Simulation summary

Task: estimate the r²SCAN+rVV10 result for the reaction Si-H + H2 → Si-H + H2 of one molecule with one Si-H bond in hydrogenated amorphous silicon nitride (SiN:H) with 20% H (modelled as Si44N62H26) (at one 1.47 Å bond picked as typical, with the attacked Si bonded to 1 H and 3 N, and the leaving H to 1 Si, in the product) (remark: the glass is a bond-switching model).
Answer: distance from the attacked Si to the molecule's attacking H 1.47 Å

Task: estimate the r²SCAN+rVV10 result for the reaction Si-H + H2 → Si-H + H2 of one molecule with one Si-H bond in amorphous hydrogenated silicon carbide (a-SiC:H) containing 42 at.% hydrogen (Si40C44H60 model) (at one 1.48 Å bond picked as typical, with the attacked Si bonded to H at 1.48, C at 1.84, C at 1.88 and C at 1.95 Å, and the leaving H to 1 Si, in the product) (remark: the glass is a bond-switching model).
Answer: distance from the attacked Si to the molecule's attacking H 1.48 Å